Simulation summary

## ferroelectric orthorhombic HfO2, complex formed by a nitrogen dopant on an oxygen site and a titanium dopant on a hafnium site (NO–TiHf), charge 0, spin 1/2, on the O site with 3 Hf at a mean 2.10 Å, about C1 symmetry, nucleus: Hf with 6 O at 2.02 to 2.26 Å and 1 N at 2.26 Å, 2.26 Å from the atom with the most spin
r²SCAN on HSE06 geometries results
remark: this charge is never the stable one; the electron may be partly the host's own
net spin on the atom (in its Voronoi cell): -0.007 electrons